Task: estimate the RPBE//rev-vdW-DF2 result for the elementary step CH₃CH₂OH* → CH₃CH₂O* + H* over Mo(110) in the presence of 1.7 adsorbed PhEt molecules per nm² (1.75 nm² cell, PhEt: ethylbenzene) (remark: the search may have missed a lower arrangement of the layer).
Answer: transition-state energy relative to the separately adsorbed products 1.65 eV

Q: What does ωB97M(2) with measured sublimation enthalpies and rev-vdW-DF2's formation energy of the solid give for the reaction TaH3Cp2(g) + 2 SiH4(g) → TaSi2(s) + 2 CpH(g) + 9/2 H2(g) (remark: the same calculation in ωB97M-V missed its lab check)?
A: The ΔrH(298 K) is -0.03 eV.

Task: estimate the r²SCAN on r²SCAN+rVV10 geometries result for reacted B2H6 (split into B2H5 (on Pd) and H (on Pd)) on clean (111) surface of palladium (coverage 0.95 per nm²) (remark: other products may be lower).
Answer: work function after adsorption 5.11 eV

Task: estimate the PBEsol on HSE06 geometries result for substitutional Zr on the Al site (Zr_{Al}) in aluminum nitride (AlN) (charge -1, spin 1, about C3v symmetry, nucleus: Al with 4 N at 1.86 to 1.93 Å, 2.84 Å from the atom with the most spin, mean of 3 alike) (remark: the isotropic part lacks core polarization).
Answer: ²⁷Al isotropic hyperfine coupling constant 5.70 MHz and ²⁷Al dipolar hyperfine coupling b (A∥ = a_iso + 2b) 0.79 MHz

Q: What does optB88-vdW//rev-vdW-DF2 give for Ru(dmbd)(CO)₃* → Ru(CH₃C(CH)C(CH₂)CH₃)(CO)₃* + H* on Ru(0001) + 7.5 CO/nm² (1.59 nm² cell, dmbd: 2,3-dimethylbutadiene) (remark: the same calculation in rev-vdW-DF2 missed its lab check on clean surfaces' barriers; the barrier may be too high, as the path starts above the reactants' lowest state; only an estimate, as no saddle converged)?
A: The Ea from the adsorbed reactant is 1.13 eV and the transition-state energy relative to the gas-phase reactant is -1.97 eV.

Q: What does HSE06 on r²SCAN geometries give for an H atom (of a hydroxyl; nearest O at 0.987 and 1.74 Å; its O has Ga at 1.84 Å (which has 4 O), Zn at 1.89 Å (4 O)) at interstitial H (charge +1; as a hydroxyl; nearest metals Zn at 2.4 Å, Ga at 2.5 Å, Ga at 2.8 Å, Ga at 2.8 Å and Ga at 2.9 Å) in amorphous gallium-zinc oxide (2:1 Ga:Zn) (remark: such values missed their lab check, which had only other elements; a learned potential made the glass; includes a lasting rearrangement of the glass)?
A: The ²H NMR quadrupolar coupling parameter C_Q is 0.223 MHz and the quadrupolar asymmetry is 0.11.

Q: What does rev-vdW-DF2 give for an ordered monolayer of the phosphonic acid C11H23O3P (R-PO(OH)2 → RPO3H* + H*, R = undec-10-enyl, H* on a surface anion) on uncovered (110) surface of TiO₂ with the rutile structure (remark: this kind of calculation missed its lab check; sensitive to the slab's thickness; at one density or more, not every molecule is bonded to the surface; at one density or more, protons moved, so the layer isn't quite the equation's product)?
A: The surface density that minimises the energy per adsorbed molecule (2.61, 3.49 and 5.23 compared) is 2.61 molecules/nm².

Task: estimate the r²SCAN-D4/SMD//B3LYP-D4 result for Si–N bond cleavage by aqueous OH⁻ in the silicon nitride cluster model Si(NH₂)₃-NH₂ (2 further explicit waters, etchant at 1 mol/L, associative path) (remark: this method missed its lab check).
Answer: ΔGRC relative to isolated reactants (T = 25 °C) 21.7 kJ mol⁻¹, activation free energy ΔG‡ from the isolated reactants to TS1 at 25 °C (H transfer with formation of the Si-O bond) 68.4 kJ mol⁻¹, relative Gibbs energy of intermediate 1 (adduct, 25 °C, separated reactants = 0) 36.8 kJ mol⁻¹, ΔG(IM2) relative to isolated reactants (adduct, T = 25 °C) 22.8 kJ mol⁻¹, Gibbs free energy of TS3 (Si-N bond cleavage) relative to the separated reactants at 25 °C 30.8 kJ mol⁻¹ and free energy of the product complex with respect to the isolated reactants at 25 °C -36.6 kJ mol⁻¹